First-principles data

formula & system & theory & energy separation of the two lowest-lying electronic configurations found at an internuclear distance of 0.25 Å [eV] & energy separation of the two lowest-lying electronic configurations found at an internuclear distance of 0.3 Å [eV] & energy separation of the two lowest-lying electronic configurations found at an internuclear distance of 0.4 Å [eV] & energy separation of the two lowest-lying electronic configurations found at an internuclear distance of 0.45 Å [eV] & energy separation of the two lowest-lying electronic configurations found at an internuclear distance of 1 Å [eV] & energy separation of the two lowest-lying electronic configurations found at an internuclear distance of 1.1 Å [eV] \\
\hline
isolated system of one neutral scandium atom and one neutral barium atom & lowest-energy electronic solution found & scalar-relativistic r2SCAN & 0.49 & 0.91 & 0.96 & 0.29 & 0.47 & 0.52 \\